Computed values

rev-vdW-DF2 gives the reaction CH3C(CH2)C(CH3)CH2O* → CH3C(CH2)C(CH3)CHO* + H* on Ru(10-15) (remark: not checked against measurements) a reaction energy (each species adsorbed separately) of -0.77 eV.
rev-vdW-DF2//r2SCAN+rVV10 predicts that the reaction Hf(NMe2)4 → C8H23HfN4* + H* (by C-H scission; Hf(NMe2)4 = tetrakis(dimethylamido)hafnium) at a full inhibitor layer of butanal (bound by butanal → C4H7O* + ½ H2; 5.9 per nm²) on clean Mo(110) (supercell area of 1.54 nm²) (remark: not checked against measurements; a product has no bond to the surface, and might desorb) has a reaction energy (from the separated reactants to the adsorbed products) of 0.71 eV.